PBEsol with a finer k-mesh on r2SCAN+rVV10 geometries run on metal-ferroelectric-metal stack of (001)-oriented Pca2_1 HfO2 and Co-terminated CoSi2(001) at zero bias, ferroelectric: 8 cation layers, single domain, electrodes: fluorite-type CoSi2 strained to the ferroelectric, interfaces: abrupt, polarization reference: cubic fluorite (remark: the same calculation in HSE06 missed its lab check; the electrode is strained by up to 5.6%) finished: E_F − E_V at the interface that the polarisation points towards = 1.39 eV